r2SCAN meta-GGA run on Rb2Cd2OSeS (P-1) finished: V/N = 26 Å³/atom
HSEsol run on Ti4SiBi2, slab model of the (101) surface, ca. 9 Å thick, in the ordered crystal's own setting, outermost Ti sites occupied by Hf finished: mean density of states in a window of roughly ±0.2 eV centred on E_F = 0.645 states/eV per atom
DFT (PBEsol) run on Ni2Pt, slab model of the (001) surface, ~11 Å thick, outermost Ni replaced by Cu finished: mean nearest-neighbour distance = 2.536 Å, out-of-plane distance between the outermost atoms = 9.034 Å, distance from a substituted site to the nearest host atom in the film = 2.535 Å
HISS+SOC run on Sn2HfS2Se4 (C2/m) finished: calculated E_g^dir = 1.657 eV
MGGAC run on Pd25Ge9 (P-3) finished: mean density of states in a window of roughly ±0.4 eV centred on E_F = 0.411 states/eV per atom
HSE06 hybrid DFT run on CaCu4Si3 (P4/mmm), Bi substituting for Si (5-fold site), 1 in 12 finished: substitution energy = 0.3 eV
HISS run on ZrNiSi2 (Cmcm), (001) surface, 5.7 Å film finished: workfunction = 4.6 eV
r2SCAN meta-GGA run on (010) VAgCs2S4 surface (Fddd), t_film = 13.9 Å finished: E_surf = 0.2 J m⁻²
r²SCAN+rVV10 run on GaFe8Sc3 (Cm), Pt replacing Fe (site 1 of 4), substituted fraction x = 1/24 finished: mean density of states in a window of roughly ±0.4 eV centred on E_F = 0.670 states/eV per atom, spin polarisation near the Fermi level = -33.77 %, total spin magnetic moment of the cell = 46.56 Bohr magnetons, max. atomic spin moment m_s = 2.590 Bohr magnetons
MS2 run on Mg2SeI2, neutral Se-site vacancy in a sheet, periodic cell with 35 atoms finished: E_vac − E_CBM = 3.2 eV
SCAN+rVV10 run on Cu3Mg2Ge (P63/mmc), Cd replacing Mg, substituted fraction x = 1/12 finished: mean density of states in a window of roughly ±0.4 eV centred on E_F = 0.203 states/eV per atom
HSE06 hybrid DFT run on FeCsF4 (Pbcm), Co replacing Fe, x_Co = 12.5% (remark: not the ground state) finished: calculated HOMO-LUMO gap = 3.370 eV, total spin magnetic moment of the cell = 39 Bohr magnetons, max. atomic spin moment m_s = 4.248 Bohr magnetons